Computed values

Formula  Symmetry  Theory  Calculated widest band gap in the vicinity of the Fermi level [eV]  Calculated ε(lowest unoccupied) − ε(highest occupied) [eV]
Sn3GeO8  Immm  HSE06@PBE  2.324  2.324